{"compound": "reaction Rh(C2H4)2(acac)(g) + 1/2 CH3OH(g) → Rh(s) + Hacac(g) + 2 C2H4(g) + 1/2 HCHO(g)", "system": "Hacac: acetylacetone (enol), acac: acetylacetonate", "method": "RPBE//rev-vdW-DF2", "remark": "this method missed its lab check, putting depositions too far uphill", "ΔE_elec of reaction [eV]": 0.23, "ΔG at 200 °C with each gas at 1 bar [eV]": -1.47, "ΔG at 300 °C with each gas at 1 bar [eV]": -1.78, "ΔG at 400 °C with each gas at 1 bar [eV]": -2.09}
{"compound": "the reaction TiCl4(g) + 3 SiH3N(CH3)2(g) → TiSi(s) + 3 CH3NCH2(g) + 2 SiCl2(g) + 6 H2(g)", "method": "optB88-vdW//rev-vdW-DF2", "remark": "this method missed its lab check, putting depositions too far uphill", "ΔE_elec of reaction [eV]": 7.39, "ΔG at 200 °C with each gas at 1 bar [eV]": 2.30, "ΔG at 300 °C with each gas at 1 bar [eV]": 1.40, "ΔG at 400 °C with each gas at 1 bar [eV]": 0.50}
{"compound": "reaction TiBr4(g) + 2 (CH3)3CNH2(g) → TiN(s) + CH3C(CH2)CH3(g) + CH3C(CH3)NH(g) + 4 HBr(g) + CH3(g)", "method": "optB88-vdW//rev-vdW-DF2", "remark": "this method missed its lab check, putting depositions too far uphill", "ΔE_elec of reaction [eV]": 5.63, "ΔG at 200 °C with each gas at 1 bar [eV]": 2.10, "ΔG at 300 °C with each gas at 1 bar [eV]": 1.52, "ΔG at 400 °C with each gas at 1 bar [eV]": 0.94}
{"compound": "reaction Co(CO)3(NO)(g) + Si2Cl6(g) + 4 H2(g) → CoSi2(s) + 3 CO(g) + 1/2 N2(g) + 6 HCl(g) + H2O(g)", "method": "optB88-vdW//rev-vdW-DF2", "remark": "this method missed its lab check, putting depositions too far uphill", "ΔE_elec of reaction [eV]": 3.88, "ΔG at 200 °C with each gas at 1 bar [eV]": 0.72, "ΔG at 300 °C with each gas at 1 bar [eV]": 0.07, "ΔG at 400 °C with each gas at 1 bar [eV]": -0.57}
{"compound": "reaction Ru(C6H6)(chd)(g) + 6 NH3(g) → Ru(s) + C6H6(g) + 6 HCN(g) + 10 H2(g)", "system": "chd: 1,3-cyclohexadiene", "method": "optB88-vdW//rev-vdW-DF2", "remark": "this method missed its lab check, putting depositions too far uphill", "ΔE_elec of reaction [eV]": 11.13, "ΔG at 200 °C with each gas at 1 bar [eV]": 2.32, "ΔG at 300 °C with each gas at 1 bar [eV]": 0.96, "ΔG at 400 °C with each gas at 1 bar [eV]": -0.42}
{"compound": "reaction 2 Ni(EtCp)2(g) + 3/2 [AlCl3]2(g) + 5/2 H2(g) → Ni2Al3(s) + 4 cyclo[C(CHCH3)CHCHCHCH](g) + 9 HCl(g)", "method": "r²SCAN+rVV10//rev-vdW-DF2", "remark": "this method missed its lab check, putting depositions too far uphill", "ΔE_elec of reaction [eV]": 12.50, "ΔG at 200 °C with each gas at 1 bar [eV]": 6.99, "ΔG at 300 °C with each gas at 1 bar [eV]": 5.98, "ΔG at 400 °C with each gas at 1 bar [eV]": 4.96}
{"compound": "reaction WH2Cp2(g) → W(s) + 5/3 CHCCHCHCCH(g) + 8/3 H2(g)", "method": "optB88-vdW//rev-vdW-DF2", "remark": "this method missed its lab check, putting depositions too far uphill", "ΔE_elec of reaction [eV]": 6.58, "ΔG at 200 °C with each gas at 1 bar [eV]": 3.32, "ΔG at 300 °C with each gas at 1 bar [eV]": 2.75, "ΔG at 400 °C with each gas at 1 bar [eV]": 2.17}
{"compound": "reaction MoI4(g) + 4 SiH4(g) → MoSi2(s) + 2 SiI2(g) + 8 H2(g)", "method": "rev-vdW-DF2", "remark": "this method missed its lab check, putting depositions too far uphill", "ΔE_elec of reaction [eV]": -1.05, "ΔG at 200 °C with each gas at 1 bar [eV]": -4.01, "ΔG at 300 °C with each gas at 1 bar [eV]": -4.56, "ΔG at 400 °C with each gas at 1 bar [eV]": -5.13}